formula	space group	system	method	remark	isotropic hf interaction constant a of ⁶⁹Ga [MHz]	⁶⁹Ga anisotropic hyperfine parameter b (A∥ = a + 2b) [MHz]
wurtzite GaN	P63mc	N on Ga's site, charge +3, spin 1/2, about Cs symmetry, nucleus: Ga with 4 N at 1.92 to 1.95 Å, 1.92 Å from the atom with the most spin, mean of 2 alike	DD-PBE0 on HSE06 geometries	the isotropic part lacks core polarization	-106	-1.23
beta-Ga2O3	C2/m	interstitial C, charge +3, spin 1/2, about Cs symmetry, nucleus: Ga with 6 O at 1.91 to 2.11 Å, 4.84 Å from the atom with the most spin, mean of 2 alike	DFT-HSE06	this charge is never the stable one; the isotropic part lacks core polarization	15.6	0.73
IGZO	P2/m, monoclinic	Nᵢ center, Ga and Zn ordered in rows, charge +1, spin 1, about Cs symmetry, nucleus: Ga with 5 O at 1.87 to 2.11 Å, 2.59 Å from the atom with the most spin	r²SCAN on HSE06 geometries	this charge is never the stable one; the isotropic part lacks core polarization; in a test radical the isotropic part was over 25% off the all-electron value	22.4	2.28